Task: estimate the DFT (PBEsol) result for the band of the C-C stretch of CH3 bonded to C (one mode per cell) at the reacting site after the step O-MoCl4* + AlEt3 → O-MoEtCl3* + AlEt2Cl (earlier: MoCl5 binds at O-H and loses Cl as HCl) on SiO2(101) (α-cristobalite, 4.9 single silanols/nm²) (cell area 1.6 nm²) (remark: not checked against measurements; another conformer than in r2SCAN+rVV10; the product may have lower forms).
Answer: IR intensity per cell from the dynamic dipole normal to the surface 4.3 km/mol